Computed values

crystal	symmetry	case	theory	result
Fe6N2NiPt	No. 225	-	LDA	density of states within about 0.4 eV of the Fermi level 1.004 states/eV per atom; spin polarisation near the Fermi level -55.18 %; largest spin moment on one atom 2.412 μB
Se10Sn3Ta2	No. 164	-	MS-B86bl	density of states within about 0.4 eV of the Fermi level 0.272 states/eV per atom
Se5Te3VW3	No. 6	-	r²SCAN-L	density of states within about 0.4 eV of the Fermi level 0.405 states/eV per atom
Ge10Si5C	Pm	-	LDA	density of states within about 0.4 eV of the Fermi level 0.096 states/eV per atom
Au2Ga2Sn	No. 194	Si atom occupying a Ga lattice site (Si_Ga), 1 of 12 replaced	r²SCAN	density of states within about 0.4 eV of the Fermi level 0.302 states/eV per atom
AgCu8In3	No. 156	Ge atom occupying an In lattice site (Ge_In) (next to 3 Ag, 12 Cu and 1 In), 1 of 9 replaced	HISS	density of states within about 0.4 eV of the Fermi level 0.224 states/eV per atom
V2CrMn	Fm-3m	-	GGA-PBEsol	density of states within about 0.4 eV of the Fermi level 0.635 states/eV per atom
SeTeZr	No. 8	-	optB88-vdW	density of states within about 0.4 eV of the Fermi level 0.337 states/eV per atom
CuPd3Sr2Zn4	No. 115	Au atom occupying a Zn lattice site (Au_Zn) (site 3 of 3), x_Au = 25%	r²SCAN	density of states within about 0.4 eV of the Fermi level 0.326 states/eV per atom
Hf2N	No. 58	neutral N vacancy (V_N), calculated in a cell of 24 atoms	HSE06	density of states within about 0.4 eV of the Fermi level 0.337 states/eV per atom
BaCa3Sn4Zn4	No. 12	-	optB88-vdW	density of states within about 0.4 eV of the Fermi level 0.244 states/eV per atom
BaLa2Se3	P-3m1	neutral Ba-on-La antisite, 24-atom cell	SG4	density of states within about 0.4 eV of the Fermi level 0.398 states/eV per atom
C5HfTa2V2	No. 160	neutral Hf vacancy (Vac_Hf), calculated in a cell of 40 atoms	r²SCAN-L	density of states within about 0.4 eV of the Fermi level 0.340 states/eV per atom
Cu6PdRh	No. 123	neutral Rh-on-Pd antisite (Rh_Pd), calculated in a cell of 32 atoms	HSE06	density of states within about 0.4 eV of the Fermi level 0.404 states/eV per atom
AgGe4Ir3La2	No. 21	-	HSE06	density of states within about 0.4 eV of the Fermi level 0.447 states/eV per atom
Al8Cu2IrRu	No. 89	Ag atom occupying a Cu lattice site (Ag_Cu) (next to 8 Al and 2 Ru), 1 of 8 replaced	r²SCAN+rVV10	density of states within about 0.4 eV of the Fermi level 0.408 states/eV per atom